First-principles data

Within HSE06 ΔSCF on r2SCAN+rVV10 geometries, a surface O atom (bonded to Si, and to Hf of the adsorbate; 0.3 Å below the adsorbate-free surface's top heavy atom) beside the adsorbed product of the step O-HfCl3* + O → O-HfOCl2* + Cl (earlier: HfCl4 binds at O-H and loses Cl as HCl) on hydroxylated α-cristobalite SiO2(101) (single silanols, 4.9 OH/nm²) (areal coverage of 0.61 per square nanometer) (remark: its lab check passed, but had no case like this; the product may have lower forms) is found to have an O 1s core ionization energy (relative to the vacuum level of the surface with no adsorbate, calibrated using one experimental peak) of 537.40 eV and an O 1s core-level shift with respect to the substrate line of -0.55 eV.
An O atom (bonded to H and Si, and to Al of the surface) of intact adsorbed SiMe3(OH) on amorphous Al2O3 with 7.2 OH groups/nm² (areal coverage of 0.90 per square nanometer) was studied in PBEsol ΔSCF on r2SCAN+rVV10 geometries (remark: its lab check passed, but had no case like this; one small patch, and a learned potential made the glass; the surface is metastable, as it has a lower form), where its O 1s core ionization energy (relative to the vacuum level of the surface with no adsorbate, calibrated using one experimental peak) equals 538.98 eV and its O 1s core-level shift with respect to the substrate line equals 2.94 eV.
A surface O atom (bonded to 2 Hf, and to Ta of the adsorbate; 0.6 Å below the adsorbate-free surface's top heavy atom) beside intact adsorbed TaCl5 on OH-terminated m-HfO2(-111) (terminal OH: 2.3 nm⁻², bridging OH: 2.3 nm⁻²) (areal coverage of 0.76 per square nanometer) was studied in HSE06 ΔSCF on r2SCAN+rVV10 geometries (remark: its lab check passed, but had no case like this; a bond of the surface opens), where its O 1s core ionization energy (relative to the vacuum level of the surface with no adsorbate, calibrated using one experimental peak) equals 535.90 eV and its O 1s core-level shift with respect to the substrate line equals 0.70 eV.
A surface O atom (bonded to Zn and Ga, and to Si of the adsorbate; 0.4 Å below the adsorbate-free surface's top heavy atom) beside reacted SiHCl3 (split into Cl2HSi (on O) and Cl (on Ga)) on amorphous InGaZnO4 with 6.9 OH per nm² (coverage 0.86 per nm²) was studied in PBEsol ΔSCF on r2SCAN+rVV10 geometries (remark: its lab check passed, but had no case like this; one small patch, and a learned potential made the glass; the surface is metastable, as it has a lower form; other products may be lower), where its O 1s core ionization energy (relative to the vacuum level of the surface with no adsorbate, calibrated using one experimental peak) equals 536.66 eV and its O 1s core-level shift with respect to the substrate line equals 2.02 eV.